Calculated properties

Y3GeTe2 [Immm] by r2SCAN+rVV10 => E_f -1.51 eV per atom
Nb2VB6 [P6/mmm] by r²SCAN => E_f -0.75 eV per atom
Pr3ZrSb5 [P63/mcm] by r²SCAN => E_f -1.13 eV per atom
SmPtSn [P-62m] by r²SCAN => E_f -1.17 eV per atom
GaAlS3 [Cc] by HSE06 => E_f -0.99 eV per atom
AgCuCdSnSe4 [I-4] by r2SCAN+rVV10 => E_f -0.41 eV per atom
ScInO3 [R-3] by HSE06 => E_f -2.65 eV per atom
Hf2InN [P63/mmc] by HSE06 => E_f -1.08 eV per atom
Sb2SeS2 [R-3m] by HSE06+D3 => E_f -0.21 eV per atom
Ho2MnOs3 [R-3m] by r²SCAN => E_f -0.36 eV per atom
In4Se3 [Pnnm] by r²SCAN => E_f -0.57 eV per atom
Y3SiN [Cmcm] by r²SCAN => E_f -1.12 eV per atom
Cu2MgSiSe2S2 [Pmn21] by HSE06 => E_f -0.76 eV per atom
SrMgN [Cmcm] by r²SCAN => E_f -0.72 eV per atom
YNiBC [P4/nmm] by r²SCAN => E_f -0.60 eV per atom
Li5ScO4 [Pbca] by r²SCAN => E_f -2.42 eV per atom
Gd2H4S [R-3m] by r2SCAN+rVV10 => E_f -1.19 eV per atom
Pd4Cu [I4/mmm] by PBEsol => E_f -0.04 eV per atom
MoSn2 [P6222] by r2SCAN+rVV10 => E_f 0.01 eV per atom
CuGa3As2Te2 [P-4m2] by HSEsol => E_f -0.41 eV per atom
ScNbNi2Pb2 [R3m] by r²SCAN => E_f -0.32 eV per atom
NaCaIn4 [P-6m2] by r²SCAN => E_f -0.42 eV per atom
V4O9 [Pnma] by r²SCAN => E_f -2.55 eV per atom
Ti5VC5 [C2/m] by r²SCAN => E_f -0.85 eV per atom
Cd3TeSe2 [Cc] by r2SCAN+rVV10 => E_f -0.65 eV per atom
β-ZnB4O7 by r²SCAN => E_f -2.40 eV per atom
BaCd(CO3)2 [R-3] by r²SCAN => E_f -1.95 eV per atom
Y2GeAs [Cmcm] by r2SCAN+rVV10 => E_f -1.40 eV per atom
Ga4SnSb2Se [I-4] by r²SCAN => E_f -0.23 eV per atom
NaSbTe2 [R-3m] by r²SCAN => E_f -0.54 eV per atom
AlTi2O5 [C2/m] by HSE06 => E_f -3.12 eV per atom
ScZr6N8 [Fm-3m] by r²SCAN => E_f -1.90 eV per atom